DFT results

compound & space group & case & functional & polycrystalline shear modulus in the Voigt-Reuss-Hill approximation [GPa] & Young's modulus (Voigt–Reuss–Hill average) [GPa] & elastic constant C$_{11}$ [GPa] & elastic constant C$_{12}$ [GPa] & elastic constant C$_{44}$ [GPa] & experiment \\
\hline
CaF2 & Fm-3m & started as fluorite & r²SCAN & 44.91 & 115.7 & 171.3 & 50.58 & 36.79 & shear modulus 42 GPa (cubic, polycrystal, 293 K), Young's modulus 103 GPa, C11 165 GPa (single crystal, 220 K), C12 44 GPa (single crystal, 298 K, adiabatic), C44 33.9 GPa (fluorite, single crystal, 298 K) \\